DFT results

At the r2SCAN+rVV10 level, the etch step HF(g) → F (on 1 Al) + H (on 1 N) (HF splitting its H-F bond, starting over Al and N) on clean AlN(10-10) surface (simulation cell of 0.93 nm²) shows a ΔZPE of reaction, from isolated reactants to product of 0.12 eV.
At the r2SCAN+rVV10 level, the band of the scissor of AsH2 bonded to Si (one mode per cell) at the reacting site after the step AsH3(g) → AsH2* + H* (at neighbouring atoms of two dimers in one row (bare Si and bare Ge)) on bare Si(001) slab with the (2×1) reconstruction (in-plane cell area of 2.4 nm²) (remark: the product may have lower forms) shows a harmonic vibrational wavenumber ν̃ of 968 cm⁻¹ and a harmonic band position after H → D exchange of 689 cm⁻¹.
According to PBEsol + Boltzmann transport with a constant mean free path, YCu2Si2 (I4/mmm, tetragonal) (crystal structure from r2SCAN) (remark: not checked against measurements) has an orbital contribution to the transverse MR ratio (3-axis avg., B·λ = 100 T·nm) of 0.70 %, an orbital contribution to the transverse MR ratio (3-axis avg., B·λ = 1000 T·nm) of 23 %, a longitudinal Lorentz-force magnetoresistance Δρ/ρ0 (three-axis mean, B × mean free path = 100 T nm) of 0.55 % and a longitudinal Lorentz-force magnetoresistance Δρ/ρ0 (three-axis mean, B × mean free path = 1000 T nm) of 21 %.
According to DFT (r2SCAN), a Zn atom (bonded to 4 O; 3.62 Å from the defect) at interstitial H (charge -1; as a hydroxyl; nearest metals Zn at 2.5 Å, Ga at 2.6 Å, Ga at 2.6 Å, Zn at 2.7 Å and In at 3.0 Å) in a-InGaZnO4 (remark: such values missed their lab check; a learned potential made the glass; it may ionize in a larger cell; metals trap two of the electrons, and in HSE06 such forms are almost never as stable as charge +1; includes a lasting rearrangement of the glass; the sign means little, as η is near 1) has a ⁶⁷Zn NQCC (C_Q) of 21.5 MHz and an asymmetry parameter of the nuclear quadrupole interaction of 0.95.
According to r2SCAN ΔSCF, a Ga atom (neighbours O at 1.84, 1.85 and 1.88 Å; H at 1.56 Å; nearest metal Ga at 3.09 Å; 1.56 Å from the defect) at an O vacancy holding one H (charge -1; as H on metal; the missing O was bonded to 1 In, 1 Ga and 1 Zn; nearest metals Ga at 1.7 Å, In at 2.1 Å, Zn at 2.5 Å, Ga at 2.9 Å and Ga at 3.1 Å) in amorphous InGaZnO_x (In/Ga/Zn molar ratio 1/2/1) (remark: not checked against measurements; a learned potential made the glass; it may ionize in a larger cell; metals trap two of the electrons, and in HSE06 such forms are almost never as stable as charge +1; without the cell's charged background, about 0.2 eV higher per unit of positive charge) has a Ga 2p core-level binding energy shift relative to the Ga average in the defect-free film of -0.31 eV.
At the ωB97M(2)//PBE0-D3(BJ) level, the gas-phase reaction TeMe2 + NH3 → TeMe(NH2) + CH4 (remark: not checked against measurements; the barrier from the reactants' complex may be much higher) shows a Δ‡H (one step, 298 K, from separated reactants) of 285.3 kJ/mol.
According to PBEsol on HSE06 geometries, the model's 2 Ga atoms bonded to two As, one H and one O in the In0.5Ga0.5As in a stack of Al2O3 on the cation-terminated (001) face of In0.5Ga0.5As (remark: atoms' shifts narrowly missed their lab check; one small model of the interface; the alloy is an ordered stand-in) has a mean initial-state Ga 2p binding energy shift relative to the average in the In0.5Ga0.5As interior of -0.66 eV, a minimum initial-state Ga 2p core-level shift relative to the mean line inside the In0.5Ga0.5As of -0.87 eV and a max ΔBE(Ga 2p), initial state only, vs. the mean line inside the In0.5Ga0.5As of -0.46 eV.
At the PBE0-D3(BJ)//ωB97X-D3(BJ) level, the gas-phase dissociative electron attachment e⁻ + WCp(NO) → W(NO)⁻ + Cp (remark: not checked against measurements; a ground state's spin is unsure) shows a thermochemical threshold Eth(0 K) of 2.65 eV.
According to optB88-vdW//r2SCAN+rVV10, an inhibitor layer of pinacolborane (bound by HBpin + H* → BC6H12O2* + H2) on non-crystalline SiO2 with 4.1 surface OH groups per square nanometer (A = 1.45 nm² per cell) (remark: r2SCAN+rVV10 missed its lab check on layers' densities and losses; one patch of a glass that a learned potential made; sensitive to the site; the slab has a lower form; this layer may not form) has an incremental reaction energy per molecule from 0 to 0.7 molecules per nm² of -1.96 eV, an incremental reaction energy per molecule from 0.7 to 1.4 molecules per nm² of -1.34 eV, an incremental reaction energy per molecule from 1.4 to 2.1 molecules per nm² of -1.58 eV, an incremental reaction energy per molecule from 2.1 to 2.8 molecules per nm² of -1.16 eV and an incremental reaction energy per molecule from 2.8 to 3.4 molecules per nm² of -0.24 eV.
At the LAK + Boltzmann transport with a constant mean free path level, Pt2B (P63/mmc, hexagonal) (crystal structure from r2SCAN) (remark: the same calculation in r2SCAN missed its lab check; the lattice has imaginary phonons at 295 K in one or more functionals) shows an ordinary Hall coefficient R0 at 295 K in a weak field parallel to a (negative for electron-like carriers) of 1.27 ×10⁻¹⁰ m³/C, a low-field ordinary RH (295 K, H ∥ c) of 1.16 ×10⁻¹⁰ m³/C and an orientationally averaged weak-field ordinary Hall coefficient at 295 K of 1.23 ×10⁻¹⁰ m³/C.
According to r2SCAN-D4/SMD//B3LYP-D4, the aqueous oxidation of the Si-Si bond of Si(BH3⁻)(SiH3)(OH)-SiH3 (a cluster model of silicon with boron) by peracetic acid (3 further explicit waters, etchant at 1 mol/L, one-step oxidation) (remark: this method missed its lab check; the change with temperature is unreliable) has a per-bond log10 TST rate (rate in s⁻¹) for 1 M etchant at T = 80 °C of 2.8.
At the DD-r2SCAN level, a substitutional Tc impurity at the Si site in beta-Si3N4 (ground-state structure at each charge state q) (remark: not checked against measurements) shows a min eig(Pij), elastic dipole tensor, q = -1, EF − E_VBM = 0 (positive for expansion) of 6.3 eV, a median eigenvalue of Pij for q = -1 and EF = Ev (positive = lattice expansion) of 17.8 eV and a highest principal component of the elastic dipole tensor, P_max (charge state -1, Fermi level at the valence band maximum, positive for expansion of the host) of 19.6 eV.
At the DFT (r2SCAN) level, wurtzite AlN with Gd on 16.7% of the cation sites (stress-free, one quasi-random Al40Gd8N48 cell, single domain) (remark: not checked against measurements) shows a piezoelectric tensor component e33 of 1.53 C/m², a piezoelectric tensor component e31 of -0.66 C/m², a piezoelectric tensor component e15 of -0.39 C/m² and an effective e31 of a clamped film of -1.24 C/m².
According to B2GP-PLYP-D3(BJ)//ωB97X-D3(BJ), the VOF2⁺ + F + 2e⁻ channel in electron ionization of gaseous VOF3 (remark: not checked against measurements) has a thermochemical threshold Eth(0 K) of 15.08 eV.
At the rev-vdW-DF2 level, CH3CH(CH3)OH adsorbed on C49 TiSi2(021) with Si termination (a < c < b setting) (remark: this method missed its lab check) shows an adsorption energy, with more negative values meaning stronger binding of -0.65 eV and an energy of formation from CH4(g), H2O(g) and H2(g) of 1.48 eV.
At the HSE06 on r2SCAN geometries level, an H atom (neighbours In at 1.80 Å (which has 4 O); nearest O at 2.85 and 2.94 Å) at an O vacancy holding one H (charge 0; as H on metal; the missing O was bonded to 3 In; nearest metals In at 2.1 Å, In at 2.5 Å, In at 2.5 Å, In at 3.3 Å and In at 3.6 Å) in a-In2O3 (remark: a learned potential made the glass; it may ionize in a larger cell; this form is never the stable one in HSE06) shows a s-projected atomic spin population (PAW sphere) of 0.007 electrons.